Simulation summary

Task: estimate the r²SCAN+rVV10 result for trigonal I₆Pb₂Sr (space group P-31m).
Answer: ρ 5.37 g/cm³, energy relative to competing phases 4 meV per atom and E_coh per atom 3.01 eV atom⁻¹

Task: estimate the HSE result for orthorhombic O₈Sr₆Th (space group Cmmm).
Answer: computed minimum direct band gap 5.00 eV

Task: estimate the r²SCAN result for rhombohedral Bi₂CaS₄ (space group R-3m).
Answer: E_f -0.98 eV atom⁻¹

Q: What does r²SCAN give for tetragonal Ba₂O₄V (space group I4/mmm) (bands: r2scan)?
A: The energy width W of the d bands nearest the Fermi level is 2.10 eV, the largest hopping integral in the frontier d bands is 0.236 eV and the frontier d-level spread is 0.31 eV.

Task: estimate the r²SCAN+rVV10 result for orthorhombic AsFeMnTe (space group Pmm2).
Answer: ρ 5.52 g/cm³, energy relative to competing phases 211 meV per atom and E_coh per atom 3.62 eV atom⁻¹

Task: estimate the r²SCAN result for orthorhombic In₂NiY (space group Cmcm).
Answer: ρ 7.61 g/cm³, energy relative to competing phases -38 meV per atom, E_coh per atom 3.93 eV atom⁻¹ and N(EF) 0.41 per eV per atom

Q: What does GGA-PBE give for hexagonal Si₅Y₃?
A: The mean atomic volume is 19.7 Å³ per atom.

Q: What does r²SCAN give for CsNa2Zn3As3 (space group P63/mcm)?
A: The ρ is 4.27 g/cm³, the energy relative to competing phases is 73 meV per atom and the E_coh per atom is 2.24 eV atom⁻¹.